Within DFT (PBEsol), ZrCr3Mo3P4 [P-6m2] is found to have a formation enthalpy of -0.6 eV per atom.

Within hybrid DFT (HSE06), a 2D sheet of Si2Te3 [P-31m] (1L) (remark: doubtful: it includes the strain energy of another functional's geometry) is found to have a formation enthalpy of 0.0 eV per atom.

Zr3Ir2AuAl3 [P-62m] was studied in DFT (PBEsol), where its formation enthalpy equals -0.8 eV per atom.

Within DFT (r2SCAN), In5GaP2Sb4 [Cm] is found to have a formation enthalpy of -0.2 eV per atom.

Mg2GaAlIn2O8 [Cm] was studied in hybrid DFT (HSE06), where its formation enthalpy equals -2.3 eV per atom.

Within DFT (r2SCAN), NiAu5Cu6 [Cmmm] is found to have a formation enthalpy of 0.0 eV per atom.

Within SCAN, ordered MgS0.2Te0.6Se0.2 [Cm] (remark: doubtful: it includes the strain energy of another functional's geometry) is found to have a formation enthalpy of -1.2 eV per atom.

Within TM, ordered TiIn0.8Ga0.2 [P4/mmm] (remark: doubtful: it includes the strain energy of another functional's geometry) is found to have a formation enthalpy of -0.3 eV per atom.

Within r²SCAN+D3(BJ), HfZrCl4Br4 [P2] is found to have a formation enthalpy of -2.0 eV per atom.

Within PET-OMat-S+D3(BJ) (machine-learned potential), ordered Cd0.8Zn0.2Se0.4Te0.6 [R3m] is found to have a formation enthalpy of -0.4 eV per atom.

HfNbMn2 [Fm-3m] was studied in optB88-vdW (remark: doubtful: it includes the strain energy of another functional's geometry), where its formation enthalpy equals -0.2 eV per atom.

ordered BaAl0.5Ga1.5O4 [P3] was studied in SOGGA11 (remark: doubtful: this method may have relaxed the cell to another structure than the given one), where its formation enthalpy equals -2.1 eV per atom.

Within optB88-vdW, Pd4Mg3Al [Im-3m] (remark: doubtful: it includes the strain energy of another functional's geometry) is found to have a formation enthalpy of -0.8 eV per atom.

Within DFT (PBEsol), La5InSe4 [I4/m] is found to have a formation enthalpy of -1.7 eV per atom.

Pb5Ge3O11 [P3] was studied in DFT (PBEsol), where its formation enthalpy equals -1.5 eV per atom.

Within DFT-LDA, Mg4PdZn2 [R-3m] (remark: doubtful: it includes the strain energy of another functional's geometry) is found to have a formation enthalpy of -0.2 eV per atom.

Zr2IrZn [P21/m] was studied in DFT (PBEsol), where its formation enthalpy equals -0.6 eV per atom.

Within hybrid DFT (HSE06), wurtz-stannite Ag2HgGeS4 [Pmn21] is found to have a formation enthalpy of -0.3 eV per atom.

Within PET-OMAD-S (machine-learned potential), Pb2Si7Ge [Cm] is found to have a formation enthalpy of 0.2 eV per atom.

Within DFT (PBEsol), V3Mo2Cr4 [P-3m1] is found to have a formation enthalpy of -0.1 eV per atom.

Within MACE-MPA-0 (machine-learned potential), FeCoNi3 [Cm] is found to have a formation enthalpy of 0.0 eV per atom.

ordered InSbSe1.5Te1.5 [C2/m] was studied in r²SCAN+D3(BJ), where its formation enthalpy equals -0.3 eV per atom.

Within DFT-LDA, 14H polytype of PbI2 (remark: doubtful: it includes the strain energy of another functional's geometry) is found to have a formation enthalpy of -0.9 eV per atom. As measured, PbI2 (CdI2 type, P-3m1) has a formation enthalpy of -41.85 kcal/mol (298 K).

Within DFT (r2SCAN), Mg2Sc2Pd3Pt9 [I4/mmm] is found to have a formation enthalpy of -0.8 eV per atom.